Computed values

r2SCAN on HSE06 geometries run on HfZrO₄ (space group Pc), Ta-Mg pair (Ta_{Hf}–Mg_{Hf}), polar orthorhombic phase, Hf and Zr in alternate (001) planes, charge -2, spin 1/2, about C1 symmetry, nucleus: Zr with 7 O at 2.04 to 2.27 Å, 3.41 Å from the atom with the most spin finished: net spin within the atom's Voronoi cell = 0.018 electrons
r2SCAN ΔSCF run on amorphous HfO₂ film with TiN(001) top and bottom electrodes, O atom (bonded to 2 Hf at 2.03 to 2.17 Å and 1 Ti at 2.15 Å; bonded to the added Ti; 4.3 Å into the amorphous HfO2 from the electrode's outer plane) at Ti on Hf's site (2.1 Å into the amorphous HfO2 from the electrode's outer plane) in a stack (remark: atoms' shifts narrowly missed their lab check; one small model of the interface; the stack has a lower, rebuilt form) finished: EB(O 1s, with defect) − EB(O 1s, same atom without defect) = -0.54 eV
r²SCAN run on Mn atom inserted into amorphous HfSiO₄, charge +2, mean over cells (remark: a learned potential made the glass) finished: Bader charge of manganese (Mn) at the beginning of the diffusion hop = 1.55 e, total magnetisation at the starting point of the migration path = 5 μ_B, NN distance of Mn (initial state, IS, of the migration path) = 2.07 Å, E_strain of the glass (initial state of migration) = 2.11 eV
HSE06 at r2SCAN's lattice run on rhombohedral perovskite LaAlO₃, vacancy-N pair (Vac_{Al}–N_{O}), charge +2, C1 symmetry finished: mean separation of the defect's nitrogen atom from 2 neighbouring oxygen atoms = 1.247 Å
r2SCAN+rVV10 run on a shorted capacitor of tetragonal (P4mm) PbZr0.5Ti0.5O3 (001) between Ir-ended IrAl(001) electrodes, 17 cation planes thick, ending in PbO, ordered alloy, CsCl-type IrAl strained to fit the film, abrupt single-domain model, at the interface that the polarization points away from (remark: not checked against measurements; the electrode is strained by up to 5.7%) finished: density of atomic contacts across the interface between film-side O and electrode-side Ir = 6.3 per nm², smallest interatomic separation between film-side O and electrode-side Ir = 1.92 Å, ⟨d⟩ of O(film)–Ir(electrode) contacts = 1.95 Å, density of atomic contacts across the interface between film-side Pb and electrode-side Ir = 6.3 per nm², smallest interatomic separation between film-side Pb and electrode-side Ir = 2.66 Å, ⟨d⟩ of Pb(film)–Ir(electrode) contacts = 2.66 Å
r²SCAN run on OsAl (space group Pm3̄m), self-supporting film (orientation (100), thickness 3.15 nm), 21 atomic layers, both faces Al-terminated, 300 K, current along [010], by projection on atomic spheres finished: percentage of ballistic conductance due to states more than 75% localized within 5 Å of the surface = 2 %
BEEF-vdW on rev-vdW-DF2 geometries run on bare Cu(110), ordered monolayer of the thiol C10H5F17S (R-SH → RS* + ½ H2, R = 1H,1H,2H,2H-perfluorodecyl), 3.19 molecules per nm², 2 per cell (remark: this kind of calculation missed its lab check; without the metal adatoms that real thiolates bind; such changes were mostly too negative; a thicker slab binds a little more weakly) finished: work function shift ΔΦ on coating = 0.83 eV
r2SCAN+rVV10 run on otherwise H-covered Si(110), reaction C2H4(g) → C2H4* (addition to dangling bonds; one C atom bonds to each site) at two top atoms that face each other across a trough (bare Si and bare Si), 1.25 nm² cell (remark: not checked against measurements; one of the step's bonds has already formed) finished: adsorption energy of the reactant before it reacts (negative values mean binding) = -0.74 eV
DD-RSH-CAM run on ceria (CeO₂), Ni replacing Ce (Ni_{Ce}) (remark: this charge state isn't settled) finished: shortest Ni–O bond length, q = +6 = 1.87 Å, off-centre displacement of the Ni atom at charge +6 = 1.12 Å, shortest Ni–O bond length, q = +5 = 1.96 Å, off-centre displacement of the Ni atom at charge +5 = 0.78 Å, shortest Ni–O bond length, q = +1 = 2.02 Å, off-centre displacement of the Ni atom at charge +1 = 0.84 Å
r2SCAN+rVV10 run on a rearranged form of amorphous Si3N4 with F and NH, after replacing 3.4 N per nm² by 3 F each, 1.16 nm² cell (remark: a rebuilt layer, which a real surface needn't reach; one patch of a glass that a learned potential made) finished: Bader charge before modification (mean), lifted surface Si bonded to 2 added F = 3.23 e, mean net Bader charge after modification, lifted surface Si atoms bonded to 2 added F atoms = 3.34 e, d_avg of uncleaved silicon–nitrogen back bonds before the surface is modified (surface Si subsequently raised and coordinated by 2 added F) = 1.720 Å, mean d(Si–N) of intact back bonds after modification (lifted surface Si bearing 2 added F) = 1.715 Å
r²SCAN run on a-InGaZnO (In:Ga:Zn = 1:3:2), O atom (bonded to 2 Ga and 2 Zn; 3.51 Å from the defect) at interstitial H (charge -1; as H on metal; nearest metals Ga at 1.6 Å, Zn at 2.3 Å, Zn at 2.4 Å, Ga at 2.7 Å and Zn at 3.1 Å) (remark: such values missed their lab check; a learned potential made the glass; usually not the lowest form at this charge) finished: ¹⁷O QCC (C_Q) = 3.45 MHz, EFG tensor asymmetry = 0.29
rev-vdW-DF2//r2SCAN+rVV10 run on OH-terminated α-cristobalite SiO₂(101) with 4.9 OH nm⁻² as single silanols, reaction O-AlMe(OiPr)* + OH → O-AlMe(OCMe2)* + H2O (hydrogen abstraction by a radical; following O-H* + AlMe2(OiPr) → O-AlMe(OiPr)* + CH4; the grafted Al is bonded to one O and one OH of the surface), 1.63 nm² cell (remark: not checked against measurements; no saddle was found) finished: overall barrier height including desorption, max(Ej − Ei) over all states i and later states j = 0.65 eV
HSE06 on r2SCAN geometries run on a-InGaZnO (In:Ga:Zn = 1:1:4), O atom (bonded to 2 Ga and 1 Zn; 2.81 Å from the defect) at an O vacancy holding one H (charge +1; as H on metal; the missing O was bonded to 1 Ga and 2 Zn; nearest metals Ga at 1.8 Å, Zn at 2.1 Å, Zn at 2.8 Å, Zn at 3.2 Å and Zn at 3.3 Å) (remark: such values missed their lab check; a learned potential made the glass) finished: ¹⁷O QCC (C_Q) = 4.49 MHz
r2SCAN ΔSCF on r2SCAN+rVV10 geometries run on bare Ge(100) in the p(2×2) buckled-dimer reconstruction, W atom (in F4W; bonded to 4 F, and to 3 Ge of the surface) of the adsorbed product of the step WF5* → WF4* + F* (earlier: WF6 dissociates at its bond to F), coverage 0.78 per nm² (remark: its lab check passed, but had no case like this; its calibration, in a metal, may not carry over; the product may have lower forms; less sure, as electrons probably drifted into a level that the hole pulls down; less sure for a transition metal in a compound) finished: W 4f7/2 binding energy (referenced to the vacuum level of the adsorbate-free surface, calibrated to one measured line) = 39.01 eV
ωB97M-V/SMD//B3LYP-D4 run on TS1 for Si–N bond cleavage in Si(NH₂)F₂–NHSiH₃ (silicon nitride cluster model) by H₂F₃⁻ in water, 3 further explicit waters, etchant at 1 mol/L, associative path; at this point: Si-F forms and H transfer finished: Wiberg index of the scissile Si–N bond to the leaving group = 0.81, partial charge on the central Si from IAO population analysis = 1.94 e, intrinsic atomic orbital (IAO) charge of the departing nitrogen = -1.20 e, Wiberg bond index (WBI) for the incipient Si–F bond = 0.12
HSE06 run on an O vacancy with added NH near the interface of monoclinic HfO2(001) on amorphous SiO2, 2.0 Å into the amorphous SiO2 from interface 1 (remark: one site in one model) finished: total spin magnetisation in charge state +3 = 1 μ_B, highest Hirshfeld atomic spin density, on N, q = +3 = 0.45 μ_B
ωB97M-V//ωB97X-D3(BJ) run on gas-phase dissociation FeCpEt(CO)2⁻ → FeEt(CO)2 + Cp⁻ (remark: not checked against measurements; the double hybrid and the other functionals disagree) finished: dissociation energy at 0 K = 1.72 eV
DD-r2SCAN run on cubic Y₂O₃ (space group Ia3̄), Si replacing Y (Si_{Y}), on the Y site with 6 O neighbours at a mean 2.28 Å, net spin 0 μB at charge -1 and 1 μB at charge -2, in a metastable form at charge -2 (remark: it has rearranged away from the named sites; from an extrapolated curve; such values missed their lab check) finished: lattice relaxation energy in charge state -2, starting from the relaxed structure of charge state -1 = 1.15 eV, Huang–Rhys factor S for relaxation in charge state -2 from the geometry of charge state -1 = 31
rev-vdW-DF2 run on Si2Cl6 adsorbed on Co/Si-terminated CoSi(100) precovered with 2.6 CH2CHCH2 per nm², 1.17 nm² cell (remark: it may split as it lands) finished: Bader charge on the adsorbate (net) = -0.70 e, change in work function due to adsorption = 0.91 eV, top harmonic vibrational frequency of the adsorbed species = 550 1/cm
LAK on r2SCAN geometries run on amorphous ternary oxide containing gallium and zinc in a mole ratio of 5 to 1, H on metal at an O vacancy holding one H (charge +1) (remark: such values missed their lab check, which had only other elements; a learned potential made the glass; some sites include a lasting rearrangement of the glass) finished: absolute ²H quadrupole coupling constant C_Q, averaged over 24 sites = 0.084 MHz, ²H quadrupole coupling e²qQ/h (C_Q), smallest magnitude among 24 sites = 0.063 MHz, largest absolute ²H quadrupole coupling constant C_Q among 24 sites = 0.110 MHz, 1σ dispersion in the magnitude of C_Q (e²qQ/h) for ²H over 24 sites = 0.013 MHz, mean abs(C_Q) of ²H over 7 sites coordinated by 1 Ga = 0.082 MHz, mean abs(C_Q) of ²H over 14 sites coordinated by 2 Ga = 0.085 MHz
RPBE on r2SCAN+rVV10 geometries run on one Hf atom on free-standing monolayer 1H-WSe2 with two neighbouring empty Se columns (remark: not checked against measurements; leaving the opening costs more; at its deepest site the atom has taken the place of one W, which it pushed off) finished: Eb for penetration through the sheet, from the most stable site = 1.56 eV
RPBE at r2SCAN's lattice run on 4H-SiC, P-B pair (P_{Si}–B_{C}), 4H polytype, charge 0, C3v symmetry finished: mean separation of the defect's phosphorus atom from 3 neighbouring carbon atoms = 1.838 Å, boron–phosphorus bond distance in the defect center = 1.849 Å
DD-PBE0 on HSE06 geometries run on zinc-blende GaP (space group F4̄3m), Zn-Cd pair (Zn_{Ga}–Cd_{Ga}), charge -1, spin 1/2, about Cs symmetry finished: summed spin population Σρ(Cd) = 0.04 electrons, summed spin population Σρ(Ga) = 0.07 electrons, summed spin population Σρ(P) = 0.86 electrons, summed spin population Σρ(Zn) = 0.03 electrons
r²SCAN run on amorphous ternary oxide containing indium and gallium in a mole ratio of 1 to 1, In atom (bonded to 4 O at 2.03 to 2.20 Å), defect-free, quenched sample 6 (remark: such values missed their lab check, which had only other elements; a learned potential made the glass; the sign means little, as η is near 1) finished: QCC C_Q for In-115 = 200 MHz, EFG tensor asymmetry = 0.92